Simulation summary

Pd₉Ti₂Ge [P4/mmm, no. 123], Zn replacing Pd (site 3 of 4), 1-in-36 replacement by r2SCAN meta-GGA → substitutional energy 0.2 eV
Ga₄Zn₃PdSr₂ [C222, no. 21], Sn replacing Zn (5-fold site), 1-in-9 replacement by HSE06 hybrid DFT → substitutional energy -0.1 eV
SnTiBa₂O₆ [Pmm2, no. 25], As replacing O (site 1 of 5), 1-in-24 replacement by DFT (PBEsol) → substitutional energy 7.9 eV
beta-lead dioxide [P4₂/mnm, no. 136], Cl replacing O, 1-in-16 replacement by DFT (PBEsol) → substitutional energy 0.6 eV